DFT results

1. Cd3HgZnS5 (R3m): PBEsol average volume per atom 23.8 Å³ per atom
2. CsNa2SbSe4 (I-42m): PBEsol heat of formation -0.75 eV atom⁻¹